[DFT (LDA)] rutile TiO₂/SnO₂ (100) superlattice, 3 cation layers alternating with 1, unstressed P2/m phase, parent rutile axes, single-domain state at 0 K, strain held fixed (remark: the same calculation in r2SCAN+rVV10 missed its lab check; functionals disagree on whether it's polar; undoped rutile TiO2 comes out much too soft): avg. static dielectric constant κ = 700, out-of-plane εs = 40.8, static κ along the a axis = 40.8, static relative permittivity along the b axis = 64.0, static k value in the c direction = 1980
[PBEsol + transition-state theory with r²SCAN vibrations] LaSi₂ [#141], 0.2 at% La above stoichiometry (remark: the same calculation in r2SCAN missed its lab check on diffusion in compounds; leaves out a mechanism that could be faster; a lower path may exist): Arrhenius activation energy of the c-axis mass-transport diffusion coefficient of La (not the tracer coefficient) at 300 °C = 3.13 eV, log₁₀ of the c-axis La diffusivity for net mass transport (not the tracer diffusivity) in cm²/s at 100 °C = -48.9, log₁₀ of the c-axis La diffusivity for net mass transport (not the tracer diffusivity) in cm²/s at 300 °C = -34.2, log₁₀ of the c-axis La diffusivity for net mass transport (not the tracer diffusivity) in cm²/s at 400 °C = -30.1
[hybrid DFT (HSE06)] monoclinic ZrO₂, copper substituting for zirconium, charge +1, spin 1, about C1 symmetry, nucleus: Zr with 7 O at 2.04 to 2.36 Å, 2.36 Å from the atom with the most spin (remark: not checked against measurements; a lower, rearranged state exists): quadrupole interaction constant eQV_zz/h for zirconium-91 = -36.3 MHz, asymmetry of the EFG tensor = 0.87
[ωB97M-V//ωB97X-D3(BJ)] gas-phase dissociative ionization e⁻ + SiCl3(StBu) → SiCl2(StBu)⁺ + Cl + 2 e⁻ (remark: not checked against measurements): reaction threshold energy from thermochemistry at 0 K = 11.44 eV
[RPBE//rev-vdW-DF2] the reaction SiI2OH* → SiI2* + OH* on Si-terminated tetragonal MoSi2(112) (remark: the saddle is mainly another motion than the bond's breaking): ETS − EIS, with the adsorbed reactant as initial state = 0.21 eV
[CCSD(T)//ωB97X-D3(BJ)] the gas-phase ion-pair formation e⁻ + ZnH(OMe) → Zn(OMe)⁺ + H⁻ + e⁻ (remark: not checked against measurements): reaction threshold energy from thermochemistry at 0 K = 11.08 eV
[ωB97X-D3(BJ)] gaseous GeMeF3, name: trifluoro(methyl)germane: ZPVE = 1.205 eV, lowest harmonic vibrational frequency = 87 cm-1, highest harmonic frequency = 3190 cm-1
[DFT (r2SCAN)] cuprite Cu₂O, silicon substituting for oxygen: local magnetic moment on the Si atom in charge state -1, within its PAW sphere = 0.06 μB
[PBEsol ΔSCF on r²SCAN+rVV10 geometries] bare, unpassivated (110) GaAs, C atom (bonded to H and 2 C) of intact adsorbed acetylacetone (enol), adsorbed at an areal density of 0.74/nm² (remark: not checked against measurements; less sure, as electrons probably drifted into a level that the hole pulls down): shift in carbon 1s binding energy from that of carbon bonded to hydrogen and 2 carbon atoms in acetylacetone vapour = -0.17 eV
[DFT (r2SCAN)] amorphous InGaZnO4 of low density (5.24 g/cm³), Ga atom (with a share of the trapped electrons; neighbours O at 1.87, 1.91 and 1.98 Å; nearest metal In at 2.70 Å; 1.52 Å from the defect) at an O vacancy (charge 0; the missing O was bonded to 1 In, 1 Ga and 1 Zn; nearest metals Ga at 1.5 Å, In at 1.9 Å, Zn at 3.0 Å, Zn at 3.4 Å and Zn at 3.7 Å) (remark: a learned potential made the glass): defect-induced increase in the s-electron population of the atom's sphere = 0.10
[r²SCAN+rVV10] a single Ir adatom on Cu(110) under 3% of biaxial tension (remark: this method missed its lab check on metal adatoms; the adatom is metastable, as it's lower once it enters or rearranges the surface): adatom binding energy relative to the free atom (negative = bound) = -5.571 eV
[HSE06+rVV10 on r²SCAN+rVV10 geometries] free-standing monolayer 1H-WS2 with O in place of one S of the upper face, in a periodic sheet of 81 atoms: highest filled level relative to the vacuum (upper face) = -6.23 eV, lowest empty level relative to the vacuum (upper face) = -3.89 eV
[DFT (r2SCAN)] beta-Ga₂O₃ [#12], titanium at an interstitial site: nearest-neighbor Ti-O distance (charge state +4) = 1.83 Å, nearest-neighbor Ti-O distance (charge state +3) = 1.89 Å, nearest-neighbor Ti-O distance (charge state +2) = 1.88 Å
[rev-vdW-DF2//r²SCAN+rVV10] OH adsorbed on hydroxylated rutile SnO2(110), with 4.7 terminal OH and 4.7 bridging OH per nm², coverage 0.78 per nm², reacted: OH2 (with H from the surface, unbound) (remark: not checked against measurements; depends on the slab's thickness; other products may be lower): ΔE_ads, reactive, from the gas phase (exothermic < 0) = -0.82 eV
[r²SCAN+rVV10] a shorted capacitor of wurtzite Al0.75Sc0.25N (0001) between Hf(0001) electrodes, 8 cation planes thick, ordered alloy with zigzag chains of the rarer cation, hcp Hf strained to fit the film, single domain, at the interface that the polarization points away from (remark: not checked against measurements; an interface reacted): area-normalised count of contacts from film scandium to electrode hafnium = 8.4 per nm², minimum distance between Sc in the film and Hf in the electrode = 2.96 Å, avg. contact length, film Sc to electrode Hf = 3.00 Å
[rev-vdW-DF2] surface reaction Al(CH₃)₃* + Ti(CH₃)Cl₃* → Al(CH₃)₃Cl* + Ti(CH₃)Cl₂* on the Al-terminated γ-TiAl(110) surface (remark: this method missed its lab check; close to its periodic image, so may depend on the cell's size; only an estimate, as no saddle converged; further bonds break past the saddle): E_act vs. separately adsorbed reactants = 1.26 eV
[hybrid DFT (HSE06)] interstitial H near the interface of monoclinic HfO2(001) on amorphous SiO2, 1.6 Å into the amorphous SiO2 from interface 1, bonded to 1 O at charge +1, bonded to 1 Si at charge -1 (remark: one site in one model; includes a wider rearrangement of the stack; this method missed its lab check): defect level (+1/-1) measured from the valence band edge of monoclinic HfO₂ = 4.33 eV, E_CBM(monoclinic HfO₂) − ε(+1/-1) = 1.36 eV, (+1/-1) charge transition level above the VBM of amorphous SiO₂ = 4.87 eV, (+1/-1) charge transition level below the CBM of amorphous SiO₂ = 2.60 eV
[transition-state theory on HSE06-D3(BJ)//r²SCAN+rVV10] a-WO₃ surface (4.1 OH nm⁻²) representing the native oxide of tungsten, tetrakis(dimethylamido)hafnium adsorbed, 1.46 nm² supercell (remark: not checked against measurements; one patch of a glass that a learned potential made): molecular desorption activation energy from the local Arrhenius slope at 250 °C = 1.51 eV, lg(k_des/s⁻¹), molecular desorption, T = 150 °C = 3.7, lg(k_des/s⁻¹), molecular desorption, T = 250 °C = 7.1, lg(k_des/s⁻¹), molecular desorption, T = 350 °C = 9.5, lg(k_des/s⁻¹), molecular desorption, T = 450 °C = 11.1
[transition-state theory on optB88-vdW//r²SCAN+rVV10] pristine (100) surface of TiN, tetrakis(dimethylamido)hafnium adsorbed on a full inhibitor layer of butanal (bound by butanal → C4H7O* + ½ H2; 5.6 per nm²), in-plane cell area 1.78 nm², pressure of the gas 10 Pa (remark: not checked against measurements; with estimated vibrations): base-10 logarithm of the equilibrium fractional coverage of the intact adsorbate at 250 °C, without reactions = -6.9
[r²SCAN on HSE06 geometries] wurtzite AlN, germanium substituting for aluminum, charge 0, spin 1/2, about Cs symmetry, nucleus: Al with 4 N at 1.86 to 1.90 Å, 3.17 Å from the atom with the most spin, mean of 2 alike (remark: this charge is never the stable one): ²⁷Al nuclear quadrupole coupling constant (NQCC) = 2.01 MHz, integrated spin magnetization in the atom's Voronoi volume = 0.009 electrons
[transition-state theory on r²SCAN+rVV10] organosilica glass (SiCOH) with equimolar CH3 and Si (model composition Si₂₂C₂₂O₃₃H₆₆), reaction Si-O + H2 → Si-H + H-O of one molecule with one Si-O bond, one bond chosen as representative, 1.64 Å long, coordination 2 O + 2 C at the attacked Si and 2 Si at the leaving O, angle at that O 149° (remark: not checked against measurements; the glass is a bond-switching model; no tunnelling or back reaction): log₁₀(k0/s⁻¹) at 900 °C, with the zero-point term absorbed into the prefactor k0 = 10.6
[DFT (r2SCAN)] Ge-I, complex of substitutional arsenic and substitutional carbon, at the measured lattice, charge -1, atom: As with 3 Ge at 2.46 to 2.47 Å and 1 C at 3.04 Å, part of the defect: ground-state Bader charge of As = -0.28 e
[LC-ωPBE-D3(BJ)/SMD//B3LYP-D4] aqueous Si-Sn scission with HF as the etching species (SiH₂(OH)-SnH₃ cluster for SiGeSn), microsolvated by 3 extra waters, 1 mol/L etchant, associative route (remark: this method missed its lab check): Gibbs free energy barrier at 25 °C (largest rise from the reactants or any preceding minimum) = 57.1 kJ mol⁻¹, common logarithm of the transition-state theory (TST) rate per bond per second in 1 molar etchant at 25 °C = 2.8
[DFT (r2SCAN)] PtAl2 [Fm-3m], fluorite-type structure, in tension along [100], other stresses relaxed (remark: past the first instability in r2SCAN): deformation energy ΔE at 55% strain in tension = 1083.6 meV atom⁻¹, deformation energy ΔE at 57.5% strain in tension = 1163.2 meV atom⁻¹, deformation energy ΔE at 60% strain in tension = 1241.7 meV atom⁻¹, deformation energy ΔE at 62.5% strain in tension = 1318.5 meV atom⁻¹
[r²SCAN+rVV10] (001) superlattice composed of the perovskites SrTiO₃ and LaAlO₃, 1 + 1 cation planes per period, cell relaxed to zero stress, P4bm (remark: not checked against measurements): average Al–ligand bond length = 1.916 Å, shortest Al bond length = 1.908 Å, effective coordination number (ECoN) of Al = 6, maximum atomic displacement of Al relative to its ideal position = 0.02 Å, maximum atomic displacement of O relative to its ideal position = 0.35 Å
[ωB97M-V//ωB97X-D3(BJ)] the gas-phase dissociation Si(tBu)F3⁻ → Si(tBu)F2 + F⁻ (remark: not checked against measurements; the ion is at best metastable; a dipole-bound anion wouldn't show in this basis): ΔE of dissociation at 0 K = 2.82 eV
[HSE06 on r²SCAN+rVV10 geometries] scandium-doped Hf₀.₅Zr₀.₅O₂ in the polar Pca2_1 phase, Sc on 6.25% of cation sites with compensating V_O on 1.56% of O sites, (001) film, εxx = εyy = +3%, single SQS cell (Hf₁₅Zr₁₅Sc₂O₆₃), lowest unconstrained switching pathway found, 32 f.u. switched: calculated band-gap energy (at the transition state) = 5.10 eV
[ωB97M-V//ωB97X-D3(BJ)] gaseous Ga(NH2)3, name: triamidogallium (remark: not checked against measurements; the ion is at best metastable): adiabatic electron affinity = -0.27 eV, vertical photodetachment energy of the anion = 0.64 eV
[LC-ωPBE-D3(BJ)/SMD//B3LYP-D4] the aqueous cleavage of the Si-N bond of Si(NH2)2(OH)-NHSiH3 (a cluster model of silicon nitride) by OH⁻, no further explicit waters, etchant at 1 mol/L, associative path (remark: this method missed its lab check; the change with temperature is unreliable; with so few waters the separated reactants lie too high, so the etchant seems too reactive; ωB97M-V's Si-N barriers are far below those from measured etch rates): common logarithm of the transition-state theory (TST) rate per bond per second in 1 molar etchant at 80 °C = 1.2
[RPBE on rescaled PBEsol geometries] Mo [#229], (2 1 1) facet, unreconstructed surface (remark: not checked against measurements): surface energy = 2.75 J/m2 [measured: Mo (Im-3m): mean surface energy = 1.96 J/m² (solid-vapor, at the melting point)]
[r²SCAN on HSE06 geometries] alpha-quartz SiO2 [P3221], interstitial O next to interstitial O, charge -1, spin 1/2, about C1 symmetry, nucleus: Si with 5 O at 1.63 to 2.03 Å, 2.03 Å from the atom with the most spin: integrated spin magnetization in the atom's Voronoi volume = -0.002 electrons
[ωB97M-V/C-PCM//B3LYP-D4] aqueous cleavage of the Si-C bond of SiF-CH2 at a corner of the cage Si4(CH2)6, whose other corners bear H (a cluster model of SiC) by HF2⁻, microsolvated by 3 extra waters, 1 mol/L etchant, associative route (remark: this method missed its lab check; the change with temperature is unreliable): common logarithm of the transition-state theory (TST) rate per bond per second in 1 molar etchant at 80 °C = -13.0